r2SCAN+rVV10 predicts that SiS2F12 (R-3) has a net magnetic moment of 0.0 μB/atom.

r2SCAN+rVV10 predicts that Ra3SnSi3Se (Cm) has a volume of 34 Å³/atom.

HSE06, as a correction to r2SCAN+rVV10 predicts that the (1 0 0) surface of lithium dimolybdate (Cmc2_1, #36) has an ionisation energy by HSE06 of 9.59 eV and an electron affinity by HSE06 at the most stable face of 6.75 eV.

HSE06 gives Ba2HgTe2 (P4/nmm, #129) a calculated least direct gap of 1.76 eV.

r2SCAN+U gives GeV2O6 (P-1, #2) (remark: the magnetic order is undecided) a largest atomic moment of 0.81 μB, a magnetisation of 0.25 T and a lead of parallel spins over the best other order of 0.0 meV per magnetic atom.

r²SCAN gives the (1 0 0) surface of YMgCu4 (F-43m, #216) a work function of 3.8 eV.

r2SCAN+rVV10 predicts that RhHg2 (P4/mmm, #123) has a density of 13.37 g/cm³, an energy above competing phases of -1 meV/atom, a cohesive energy of 2.49 eV/atom and a states at Fermi level of 0.30 per eV per atom.

r²SCAN predicts that RbNaTlGaF6 (F-43m, #216) has a static dielectric constant of 11.

r²SCAN predicts that the (0001) surface of ε-NiIn (P6/mmm, #191) (no spin) has a work function of 4.2 eV.

r²SCAN predicts that CoOs3Si4 (R3, #146) has a volume of 13 Å³/atom.

HSE06 gives Dy12Ti2Si10O41 (C2/m, #12) (remark: 4f levels left out) a calculated band gap of 4.6 eV.

r²SCAN gives CaLaCu3Si (Cmmm) a density of 5.33 g/cm³, an energy above competing phases of 95 meV/atom, a cohesive energy of 4.02 eV/atom and a states at Fermi level of 0.53 per eV per atom.

HSE06 predicts that Cs3Y2I9 (C2/c) has a calculated least direct gap of 3.67 eV.

HSE06 predicts that La2CuNiO6 (C2/m, #12) has a calculated band gap of 0.0 eV.

r2SCAN+rVV10 predicts that KSr4Ag2Si2Cl2F (R-3m, #166) has a net magnetic moment of 0.0 μB/atom.

r²SCAN gives the (1 0 0) surface of zinc silicon arsenide (P-42c, #112) a surface energy of 0.9 J/m2.